Simulation summary

[r2SCAN meta-GGA] Sr₂Ir₁₂Si₇ (#174): interband ε2 (0.5 eV) = 65, interband ε2 (0.75 eV) = 38, interband ε2 (1 eV) = 29, interband ε2 (1.25 eV) = 32, interband ε2 (1.5 eV) = 33, interband ε2 (2 eV) = 21
[r2SCAN meta-GGA] CaLa₂MgCo (#123): interband ε2 (3 eV) = 8.5, interband ε2 (5 eV) = 3.6
[r2SCAN meta-GGA] Ni₂SiAs (#61) (remark: metallic, and in good metals electrons carry most of the heat): bulk over shear modulus = 2.36, longitudinal sound speed = 5.94 km/s, transverse sound speed = 3.09 km/s, mean sound speed = 3.46 km/s, Debye temperature = 436 K, minimum lattice thermal conductivity = 1.2 W/(m K)
[r2SCAN meta-GGA] V12ZnSn3 (Pmmm): states at the Fermi level = 0.54 per eV per atom